Computed values

crystal & space group & system & theory & remark & result \\
\hline
gas-phase dissociative ionization e⁻ + Rh(iPr-amd) → Rh + iPr-amd⁺ (rearranged) + 2 e⁻ & - & iPr-amd: N,N'-diisopropylacetamidinato & r²SCAN-D4//ωB97X-D3(BJ) & not checked against measurements; a ground state's spin is unsure; an atom's spin-orbit lowering may be too small & thermochemical threshold at 0 K 8.67 eV \\
monoclinic HfO2 & P21/c & F on O's site next to N on O's site, charge +1, spin 1/2, on the O site with 3 Hf at a mean 2.08 Å and the O site with 3 Hf at a mean 2.08 Å, about C1 symmetry, nucleus: Hf with 6 O at 2.04 to 2.23 Å and 1 N at 2.12 Å, 2.12 Å from the atom with the most spin & HSE06 & this charge is never the stable one; the isotropic part lacks core polarization & smallest-magnitude principal value of the ¹⁷⁷Hf hyperfine tensor -22.8 MHz; ¹⁷⁷Hf A-tensor eigenvalue of intermediate magnitude -24.3 MHz; ¹⁷⁷Hf HFC principal value A_ii (greatest in magnitude) -26.0 MHz \\